Computed values

Sr2OI2 (space group Ibam), under biaxial strain of +1% in the (100) plane by SCAN+rVV10 -> calculated smallest valence-to-conduction band gap at the same k-point 3.833 eV
In3Se2S2 (space group C2/m) by HSE06 -> lowest zone-center optical phonon frequency (negative if imaginary) 57.45 cm⁻¹
KCuS (space group Cmcm) by r²SCAN -> volume 21 Å^3/atom
Nb3VC2Si2 (space group Pm) by r²SCAN -> average nearest-neighbor distance at the 3-coordinate Nb site 2.187 Å
ScFeAu4 (space group P4/mmm) by LDA -> net spin moment 0.5 μB/atom
Si2CN4 (space group Aea2), under biaxial strain of -1% in the (001) plane by PBEsol (remark: without LO-TO splitting) -> highest phonon wavenumber at q = 0 (without LO–TO splitting) 2336 cm⁻¹
In5As4Sb (space group I-4m2) by r²SCAN -> unit-cell parameter a 4.390 Å, lattice parameter c 30.91 Å, ρ 5.549 g/cm³, mean nearest-neighbour distance 2.672 Å
ZnPI (space group Cmcm) by HSE06+D3(BJ) -> volume 26 Å^3/atom
elemental fluorine (space group Cmce) by HSE06+D3 -> calculated bandgap energy 6.5 eV
SrCr2C2 (space group I4/mmm), under biaxial strain of -1% in the (001) plane by HSE06 (remark: doubtful) -> lowest zone-center optical phonon frequency (negative if imaginary) 74.51 cm⁻¹
HfZr2C2 (space group R-3m) by PBEsol -> formation energy from the elements -0.8 eV per atom
layered LiRhO2 (space group R-3m) by PET-OMat-S (machine-learned potential) -> volume 10 Å^3/atom